DFT results

According to DFT-HSE06, C1 Cu2 K2 Si3 (space group I4mm) (remark: doubtful: the cell and its end members may not have kept one structure) has a mixing enthalpy with respect to P4/mmm KCuC2 and P4/mmm KCuSi2 of 156.3 meV per atom.